Crystal	Case	Theory	Remark	Average chain tilt angle with respect to the surface normal [deg]
bare Ag(111)	ordered monolayer of the carboxylic acid C13H10O2 (R-COOH → RCOO* + ½ H2, R = biphenyl-4-yl), 3.97 molecules per nm², 2 per cell	rev-vdW-DF2	this kind of calculation missed its lab check; such tilts were far too large	21
(001) face of bare monoclinic ZrO2	ordered monolayer of the phosphonic acid C4H11O3P (R-PO(OH)2 → RPO3H* + H*, R = butyl, H* on a surface anion), 2.48 molecules per nm², 2 per cell	rev-vdW-DF2	this kind of calculation missed its lab check; such tilts were far too large; protons moved, so the layer isn't quite the equation's product; includes a rearrangement of the surface	65.5